DFT results

According to r2SCAN0, trigonal ordered Cd0.25Zn0.75S0.75Te0.25 (P3m1) has a computed band gap of 2.08 eV.
According to DFT-HSE06, orthorhombic TiMo2Ga9 (Fmmm) (remark: doubtful: the cell is unstable against strain in DFT) has a Hill-averaged shear modulus G_H of 82.65 GPa, a VRH Young's modulus of 206.9 GPa, a Poisson's ratio (Voigt–Reuss–Hill average) of 0.252, a longitudinal wave velocity of the polycrystalline aggregate of 5.587 km/s, an aggregate shear-wave velocity V_S of 3.219 km/s and a Debye temperature from elastic wave velocities of 431.1 K.
According to HISS+SOC, TiTaAu (P4/nmm) has a volume per atom of 17.1 Å³ per atom.
At the HSE12s level, hexagonal ReAlB4 (P6/mmm) shows a softest optical mode frequency at q = 0 (negative if unstable) of -32.85 cm^-1.